Simulation summary

rMS-RPBEl run on LaCu2GaSn (space group P4/nmm), (100) surface, 10.9 Å film (remark: doubtful: the cells may differ in a second way, such as a distortion that only some of them made, so their differences needn't come from the stated change) finished: work function = 3.76 eV
HSE06+D3 run on arsenic trioxide (space group C2), isolated sheet, layer number N = 1 finished: cleavage energy = 0.14 J/m²
hybrid DFT (HSE06) run on Au7Ag2In2 (space group C2/m) (remark: doubtful: it includes the strain energy of another functional's geometry) finished: energy of formation = -0.08 eV per atom
hybrid DFT (HSE06) run on Ti4C (space group R-3m), (10-11) face, 7.7 Å slab finished: calculated band gap = 0.00 eV
r2SCAN+D3(BJ)-ATM run on WV3Ta2 (space group R-3m), Ta(V)^× defect, 24-atom host supercell, chemical potentials taken from the elemental phases finished: defect formation energy = 0.58 eV
OFR2 run on SnPbLa2O6 (space group R3) finished: mean electron mass = 1.57 electron masses
DFT (r2SCAN) run on Ag2GeTe3 (space group Cm), Te(Ge)^× defect, 30-atom host supercell, chemical potentials taken from the elemental phases (remark: doubtful: it includes the strain energy of another functional's geometry) finished: defect formation energy = 0.94 eV
DFT (PBEsol) run on Cu3Ta4 (space group P6/mmm) finished: volume = 14.9 Å³ per atom
MGGAC run on SrScSb (space group P4/nmm), (100) surface, 11.3 Å film finished: electron affinity = 3.46 eV
DFT (r2SCAN) run on Ti3InS6 (space group P-3m1), neutral S interstitial, 30-atom cell, from the pure elements (remark: doubtful: it includes the strain energy of another functional's geometry) finished: defect formation energy = -0.54 eV
DFT (PBEsol) run on NbTa8 (space group I4/mmm), (1 1 0) face, 7.0 Å slab finished: calculated band gap = 0.00 eV
DFT (r2SCAN) run on AlInBP3 (space group Imm2) finished: lowest optical phonon at the zone centre (negative if imaginary) = 87.15 cm⁻¹